LAK ΔSCF on r2SCAN geometries gives a Pt atom (bonded to 9 Pt at 2.69 to 2.92 Å and 2 Hf at 2.98 to 3.46 Å; in the electrode's outer plane) in a stack of amorphous HfO2 layer contacted on both sides by Pt(111) (remark: atoms' shifts narrowly missed their lab check; one small model of the interface; the stack has a lower, rebuilt form) a Pt 4f chemical shift from the mean binding energy in the electrode interior of -0.06 eV. r2SCAN ΔSCF on r2SCAN+rVV10 geometries predicts that a surface Ti atom (bonded to 5 O, and to F of the adsorbate; 0.7 Å below the adsorbate-free surface's top heavy atom; one of 2 alike) beside reacted MoF6 (split into F5Mo (on O and Ti) and F (on Ti)) on bare anatase TiO2(101) (coverage 0.86 per nm²) (remark: its lab check passed, but had no case like this; its calibration, in a metal, may not carry over; other products may be lower; less sure for a transition metal in a compound) has a BE(Ti 2p3/2) relative to E_vac of the surface prior to adsorption (single-line experimental calibration) of 463.37 eV. r2SCAN+rVV10 predicts that the reaction N-H* + Hf(NEtMe)4 → N-Hf(NEtMe)3* + HNEtMe (Hf(NEtMe)4 = tetrakis(ethylmethylamido)hafnium) on amorphous Si2N2O with surface coverages of 1.7 nm⁻² for NH2, 3.4 nm⁻² for OH and 3.4 nm⁻² for NH (lateral cell area: 1.18 nm²) (remark: this method missed its lab check on barriers; crowded by its periodic images; its edge-sharing tetrahedra may be unusually reactive; one patch of a glass that a learned potential made; the slab has a lower form) has an activation barrier relative to the adsorbed state of 0.33 eV and a ΔE‡ relative to the separated reactants of -1.02 eV. HSE06 (partly with r2SCAN force constants) + T-matrix and Boltzmann transport predicts that W_Si in 4H-carborundum (polytype 4H, cubic (k) Si site, charge state +2, N_def = 1E20 cm^-3, carrier scattering of phonons omitted) (remark: the same calculation in r2SCAN missed its lab check on dopants that give free carriers; the defect's scattering is probably a little low; from a small supercell, whose images affect the defect strongly) has an average defect scattering rate of 2 THz phonons from the force-constant difference alone of 0.19 ns⁻¹, an average defect scattering rate of 3 THz phonons from the force-constant difference alone of 0.95 ns⁻¹, an average defect scattering rate of 4 THz phonons from the force-constant difference alone of 3.1 ns⁻¹, an average defect scattering rate of 6 THz phonons from the force-constant difference alone of 17 ns⁻¹, an average defect scattering rate of 8 THz phonons from the force-constant difference alone of 59 ns⁻¹ and an average defect scattering rate of 12 THz phonons from the force-constant difference alone of 43 ns⁻¹. r2SCAN predicts that an O atom (bonded to 1 In and 2 Ga; to 2 In and 2 Ga without the defect; 2.80 Å from the defect) at interstitial H (charge -1; as H on metal; nearest metals In at 1.7 Å, Zn at 1.9 Å, Ga at 2.3 Å, Ga at 2.9 Å and In at 3.3 Å) in amorphous In-Ga-Zn oxide (In:Ga:Zn = 1:3:2) (remark: not checked against measurements; a learned potential made the glass; usually not the lowest form at this charge; without the cell's charged background, about 0.2 eV higher per unit of positive charge; with the core hole its sign may differ) has an initial-state O 1s binding energy relative to the average for oxygen in the defect-free film of 0.19 eV and an O 1s binding energy shift in the initial-state approximation, relative to the same atom without the defect of -0.23 eV. HISS predicts that trivalent Si center back-bonded to two Si atoms and one O atom near the Si(001)/HfO2 interface (0.6 Å into the Si from interface 2, the lower (001) face of Si against HfO2, total charge +1, reaction: Si-H + H on an anion → bare Si + H2) (remark: one path at one site in one model; the same calculation in HSE06 missed its lab check) has a reverse activation energy of 0.12 eV. rev-vdW-DF2 predicts that an ordered monolayer of the carboxylic acid C12H24O2 (R-COOH → RCOO* + H*, R = undecyl, H* on a surface anion) on bare (0001) surface of α-Al2O3 (1-molecule cell, 5.11 molecules/nm²) has a number of gauche defects in the tails of 0 per cell, a number of adsorbate–surface bonds averaged over the molecules of 1 per molecule and a length of the bond between the molecule's oxygen atom and the surface aluminum atom of 1.79 Å. PBEsol ΔSCF on r2SCAN+rVV10 geometries gives a surface O atom (bonded to 3 Mo, and to Sn of the adsorbate; 0.1 Å above the adsorbate-free surface's top heavy atom; one of 2 alike) beside intact adsorbed Sn(NMe2)4 on Mo(110)-(2×1)-O (θ = 1/2, 3-fold hollow sites) (coverage = 0.89/nm2) (remark: its lab check passed, but had no case like this) an O 1s core-level binding energy relative to E_F (calibrated against one experimental peak) of 530.77 eV. HISS gives Si on N's site next to a vacancy of N in β-Si3N4 (P63/m) (on the N site with 3 Si neighbours at a mean 1.73 Å and the N site with 3 Si neighbours at a mean 1.74 Å, net spin 1 μB at charge +1 and 0 μB at charge 0, in a metastable form at charge +1) (remark: this method missed its lab check) a trap level E_t − E_v (+/0) of 1.95 eV and a trap depth E_c − E_t (+/0) of 4.68 eV. HSE06 on r2SCAN+rVV10 geometries gives a 5-layer stack of MoS2 in AbA CaC BcB CaC AbA stacking (stacking notation starts at the bottom, capitals mark anions) (remark: not checked against measurements) a calculated E_gap of 1.49 eV. LAK on r2SCAN geometries gives an O atom (bonded to 1 In, 1 Ga and 2 Zn; 3.20 Å from the defect) at interstitial H (charge -1; as H on metal; nearest metals Zn at 1.6 Å, Zn at 1.7 Å, Zn at 2.9 Å, Ga at 3.2 Å and In at 3.5 Å) in amorphous indium gallium zinc oxide with an atomic ratio of In:Ga:Zn = 1:1:4 (remark: such values missed their lab check; a learned potential made the glass; usually not the lowest form at this charge; includes a lasting rearrangement of the glass) a ¹⁷O QCC (C_Q) of -2.10 MHz. scalar-relativistic r2SCAN gives an isolated pair of neutral Ni and Kr atoms (lowest electronic state found) a highest occupied one-electron energy level at an internuclear separation of 2 Å of -3.31 eV, a highest occupied one-electron energy level at an internuclear separation of 2.2 Å of -4.24 eV, a highest occupied one-electron energy level at an internuclear separation of 2.4 Å of -4.21 eV, a highest occupied one-electron energy level at an internuclear separation of 2.6 Å of -4.27 eV and a highest occupied one-electron energy level at an internuclear separation of 2.8 Å of -4.41 eV. ωB97M-V without VV10//ωB97X-D3(BJ) gives gaseous In(MeCp)Me2 (name: dimethyl(methylcyclopentadienyl)indium) a dipole moment of 1.48 D. ωB97M-V with measured sublimation enthalpies predicts that the reaction Ru(EtCp)(dmpd)(g) + 38 O3(g) → Ru(s) + 14 CO2(g) + 38 O2(g) + 10 H2O(g) (dmpd: 2,4-dimethylpentadienyl) (remark: this method missed its lab check) has a ΔH_r at 298 K of -153.94 eV. transition-state theory on HSE06-D3(BJ)//r2SCAN+rVV10 predicts that the reaction O-H* + HfCl4 → O-HfCl3* + HCl on Si(100)-(2×1), with one OH and one H on each dimer, and every OH on the same side of the row (1.18 nm² cell, gas at 10 Pa) (remark: r2SCAN+rVV10 missed its lab check on sticking probabilities) has a log10 of the site-normalized net reaction rate in s⁻¹ at 150 °C, with competing channels neglected of 4.1, a log10 of the site-normalized net reaction rate in s⁻¹ at 250 °C, with competing channels neglected of 4.1, a log10 of the site-normalized net reaction rate in s⁻¹ at 350 °C, with competing channels neglected of 3.8 and a log10 of the site-normalized net reaction rate in s⁻¹ at 450 °C, with competing channels neglected of 3.3. r2SCAN+rVV10//rev-vdW-DF2 gives SiCl3F on the Co/Si-terminated (100) surface of CoSi (remark: the same calculation in rev-vdW-DF2 missed its lab check; the slab's lower magnetic state isn't used) an adsorption energy E_ads (negative = bound) of -0.70 eV and a formation energy referenced to gas-phase HF, SiH4, HCl and H2 of -4.57 eV. rev-vdW-DF2//r2SCAN+rVV10 gives the etch step *WOF2 + *F → WOF3(g) (the W is an adatom, and takes F from the terrace) on W(110) with 3.5 F per nm² on its terrace (1.13 nm² cell) (remark: not checked against measurements; a higher saddle may lie on the way; the open-shell product is less sure) an effective barrier including desorption, defined as the largest rise from any state to a later state of 4.54 eV. r2SCAN with HSE06 band edges gives F_P in zinc-blende aluminum monophosphide (remark: a charge may not be stable; such peaks were too low in GaN) a free-to-bound emission peak (radiative hole capture, initial q = +1) of 0.61 eV. PBE0-D3(BJ)//ωB97X-D3(BJ) predicts that the gas-phase ion-pair formation e⁻ + ZnMeEt → ZnMe⁻ + C2H5⁺ + e⁻ (remark: not checked against measurements) has a 0 K thermochemical threshold energy of 10.15 eV. r2SCAN on HSE06 geometries predicts that Re_Si in quartz (silicon(IV) oxide) (P3221, #154) (charge -1, spin 2, about C2 symmetry, nucleus: O with 1 Si at 1.57 Å and 1 Re at 1.95 Å, 1.95 Å from the atom with the most spin, mean of 2 alike) (remark: the ground state is unsure; in a test radical the isotropic part was over 25% off the all-electron value) has an isotropic part of the ¹⁷O hyperfine tensor of -9.37 MHz and an anisotropic ¹⁷O hyperfine coupling constant b (A∥ = a + 2b) of 2.45 MHz. HISS gives interstitial H near the interface of ZrO2/SiO2 on Si(001) (1.0 Å into the Si from interface 1, the upper (001) face of Si against SiO2, bonded to 2 Si at charge +1, bonded to 1 Zr at charge -1, Fermi level at the VBM of Si, against H2 molecules) (remark: one site in one model; not checked against measurements) an E_f (q = +1) of 0.33 eV. r2SCAN gives a freestanding 1.33-nm-diameter nanowire oriented along the [0001] direction of WC (tungsten monocarbide) (P-6m2, #187) (38-atom W19C19 repeat unit, axial transport at 300 K) (remark: not checked against measurements; partly reconstructed from the ideal cut; magnetic here, unlike the bulk, perhaps spuriously; functionals differ widely on its moments; the k-mesh may miscount a channel) a Sharvin conductance at a Fermi-level offset of -0.2 eV of 8.74 G₀, a Sharvin conductance at a Fermi-level offset of -0.1 eV of 8.41 G₀, a Sharvin conductance at a Fermi-level offset of +0.1 eV of 9.15 G₀ and a Sharvin conductance at a Fermi-level offset of +0.2 eV of 9.92 G₀. B2GP-PLYP-D3(BJ)//ωB97X-D3(BJ) gives the gas-phase dissociative electron attachment e⁻ + MnOBr → MnO + Br⁻ (remark: not checked against measurements) a 0 K thermochemical threshold energy of 0.16 eV. r2SCAN+rVV10 predicts that a shorted MIM capacitor with a wurtzite GaN(0001) dielectric and Ir(111) electrodes (ferroelectric: 8 cation layers, single domain, electrodes: FCC Ir strained to the ferroelectric, interfaces: abrupt) (remark: not checked against measurements) has an electrode ε_2 (lower principal value, matched to film, tensile +) of 1.3 % and a principal strain ε_max of the electrode constrained to the film lattice (negative if compressive) of 1.3 %. PBEsol predicts that CoSi2 (cobalt disilicide) (Fm-3m, #225) (C1 fluorite lattice, fully relaxed shear along [110] on the (001) plane) has a true shear stress at a shear strain of 1.4% of 1.34 GPa, a true shear stress at a shear strain of 3.5% of 3.33 GPa, a true shear stress at a shear strain of 7% of 6.39 GPa and a true shear stress at a shear strain of 10.5% of 8.82 GPa. r2SCAN predicts that an In atom (neighbours O at 2.07, 2.14, 2.15, 2.16 and 2.22 Å; nearest metal Ga at 2.93 Å; 5.01 Å from the defect) at an O vacancy (charge +1; the missing O was bonded to 3 In and 1 Zn; nearest metals In at 2.0 Å, Zn at 2.1 Å, In at 2.2 Å, In at 2.6 Å and Zn at 3.6 Å) in amorphous indium gallium zinc oxide with an atomic ratio of In:Ga:Zn = 2:1:2 (remark: not checked against measurements; a learned potential made the glass; this method's Ga and In couplings were 30 to 70% too small in two measured radicals; the isotropic part lacks core polarization; this form is never the stable one in HSE06) has an isotropic hyperfine interaction with the indium-115 nucleus of 52.8 MHz, a principal hyperfine parameter A_ii of ¹¹⁵In (smallest in magnitude) of 52.2 MHz, a ¹¹⁵In A-tensor principal value (middle by absolute value) of 52.6 MHz and a strongest principal hyperfine coupling to the indium-115 nucleus of 53.6 MHz. r2SCAN ΔSCF on r2SCAN+rVV10 geometries predicts that a C atom (in C3H9Si; bonded to 3 H and Si; one of 3 alike) of the adsorbed product of the step SiHMe3 → SiMe3* + H* on clean Ir(111) (coverage = 0.98/nm2) (remark: its lab check passed, but had no case like this; the product may have lower forms) has a C 1s core-level binding energy relative to E_F (calibrated against one experimental peak) of 282.86 eV. binary-encounter-Bethe (BEB) theory on Hartree-Fock orbitals with an ωB97M-V threshold gives gaseous Rh(PF3)3 (name: tris(trifluorophosphine)rhodium) (remark: not checked against measurements; Hartree-Fock's electronic state may differ from DFT's) a Maxwellian electron-impact ionization rate coefficient at T_e = 2 eV of 2.8e-16 m³/s, a Maxwellian electron-impact ionization rate coefficient at T_e = 3 eV of 2.1e-15 m³/s, a Maxwellian electron-impact ionization rate coefficient at T_e = 5 eV of 1.5e-14 m³/s and a Maxwellian electron-impact ionization rate coefficient at T_e = 10 eV of 9.1e-14 m³/s. r2SCAN+rVV10 predicts that a neutral Ge atom on Si's site in H-capped 4H-SiC(11-20) (periodic cell with a 1.07 nm² cross section) (remark: its k-points omit Γ, so the gap may be too wide) has a calculated gap of the thin slab with its surface states (with Ge in the third atomic layer) of 3.53 eV and a calculated gap of the thin slab with its surface states (with Ge in the fourth atomic layer) of 3.53 eV. LAK on r2SCAN geometries gives a Zn atom (bonded to 4 O at 1.89 to 2.05 Å) in amorphous indium gallium zinc oxide with an atomic ratio of In:Ga:Zn = 2:2:1 (defect-free quenched configuration #2) (remark: such values missed their lab check; a learned potential made the glass) a ⁶⁷Zn quadrupole coupling constant (C_Q) of -17.6 MHz. LDA on r2SCAN geometries predicts that [100](001) slip in SnO2 (tin(IV) oxide) (P42/mnm, #136) (d = 1.60 Å between the atomic planes on either side of the cut) (remark: not checked against measurements) has an unstable stacking energy, atoms relaxed laterally as well as along the fault normal of 4381 mJ/m². rev-vdW-DF2 predicts that C_Te in free-standing monolayer 2H-MoTe2 (remark: a lower bound, as the guest's own compounds aren't counted; not checked against measurements) has a formation energy in the neutral charge state in the Mo-rich limit, with C referenced to graphite of 2.06 eV and a formation energy in the neutral charge state in the Te-rich limit, with C referenced to graphite of 2.33 eV.